## nitrogen adatom on free-standing single-layer 1T-HfS2
HSE06 results
remark: the same atoms are lower as another defect; such sites, shapes and spins missed their lab check
h_N above the outer atomic plane (q = 0): 0.80 angstrom
Bader charge of the N atom in charge state 0: -1.01 e
μ_spin, net, at charge -1: 0.0 Bohr magnetons
d(N–S) to the nearest neighbour at q = -1: 1.66 angstrom
h_N above the outer atomic plane (q = -1): 0.69 angstrom
Bader charge of the N atom in charge state -1: -1.22 e